Computed values

Mg3CoO4 [Cmmm] was studied in r2SCAN+U shifted to the HSE06 gap, where its refractive index at 589 nm (along a) equals 1.81, its refractive index at 589 nm (along b) equals 1.81 and its refractive index at 589 nm (along c) equals 1.82.